First-principles data

Formula & Symmetry & Functional & Colour CIELAB (L*) & Colour CIELAB (a*) & Colour CIELAB (b*) & Colour CIELAB (C*) \\
\hline
VCrFeAl & F$\bar{4}$3m, No. 216 & r2SCAN & 79 & -1 & 1 & 2 \\
CaSc$_{2}$MgAu$_{4}$ & R$\bar{3}$m, No. 166 & r2SCAN & 78 & 1 & 9 & 9 \\
Cu9Ga2Al & P4/mmm & r2SCAN & 81 & 5 & 1 & 5 \\
La$_{6}$As$_{3}$TeSe$_{2}$ & C2/m, No. 12 & r2SCAN+rVV10 & 57 & -9 & -4 & 10 \\
Sr$_{3}$Mg$_{4}$Ge$_{4}$ & Immm, No. 71 & r2SCAN & 77 & 1 & -8 & 8 \\
Mg$_{2}$ZrPd & Cmcm, No. 63 & r2SCAN & 82 & 0.00 & 7 & 7 \\
Hf$_{4}$PdAg & P4/mmm, No. 123 & r2SCAN & 79 & -6 & 3 & 7 \\
Ca$_{3}$In$_{2}$Ge$_{4}$ & C2/m, No. 12 & r2SCAN & 78 & 3 & -2 & 3 \\